First-principles data

r2SCAN gives Mg3Zn5O8 (space group Pm) a min. O–1NN distance of 1.955 angstrom and a longest center-to-vertex distance in the O coordination polyhedron of 1.990 angstrom.
PBE+SOC gives Ti<sub>5</sub>VC<sub>4</sub> (space group P-3m1) a DOS near E<sub>F</sub> (about ±0.2 eV) of 0.426 states/eV per atom.
SevenNet-l3i5 (machine-learned potential) predicts that Cu<sub>2</sub>GeSe<sub>3</sub> (space group Cm) has a shear sound speed (polycrystalline) of 1.678 km/s and a θ<sub>D</sub> from elastic constants of 199.9 K. As measured, Cu2GeSe3 (Imm2) has a transverse speed of sound of 2.41 km/s (298 K, ultrasonic) and a Debye temperature of 168 K.
PBEsol gives Li<sub>2</sub>TiO<sub>3</sub> (space group C2/c) (remark: without LO-TO splitting) a highest phonon wavenumber at q = 0 (without LO–TO splitting) of 703 cm^-1.
LDA predicts that a free-standing 2D crystal of SnPtS<sub>4</sub> (strained +0.5% along both in-plane axes) has a computed band gap of 1.15 eV.
PET-OMat-S (machine-learned potential) gives Ir2CoAl (space group P3m1) a mean atomic volume of 13.5 Å^3/atom.
PET-OMat-S (machine-learned potential) predicts that HfRuN<sub>2</sub> (space group P3m1) (remark: without LO-TO splitting) has a highest phonon wavenumber at q = 0 (without LO–TO splitting) of 601 cm^-1.
revTPSS predicts that Li<sub>2</sub>Al<sub>2</sub>SiGe<sub>3</sub>O<sub>12</sub> (space group P1) has an electron effective mass m* of 0.42 m_e.
PET-MAD-S 1.6 (machine-learned potential) predicts that rock-salt SrS (space group Fm-3m) (+3% uniaxial strain along [001]) (remark: without LO-TO splitting) has a highest phonon wavenumber at q = 0 (without LO–TO splitting) of 196 cm^-1. Experimentally, unstrained SrS (NaCl type, Fm-3m) has a zone-centre TO phonon of 194 cm⁻¹.
PBEsol predicts that CdZn<sub>2</sub>Se<sub>3</sub> (space group P6<sub>3</sub>mc) has a ρ of 5.491 g/cc, a mean distance to the closest neighbouring atom of 2.470 angstrom, a unit-cell parameter a of 4.070 angstrom, a cell length c of 20.24 angstrom and an avg. NN distance at the Se site (4 neighbors) of 2.508 angstrom.
PBE predicts that C2SiN4 (space group Cc) (+0.75% shear strain between [010] and [001]) has a mean distance to the closest neighbouring atom of 1.451 angstrom, a min. N–1NN distance of 1.302 angstrom and a longest center-to-vertex distance in the N coordination polyhedron of 1.574 angstrom.
PW91 predicts that MgFeGe (space group P-62m) has a net spin moment of 0.61 μB per atom.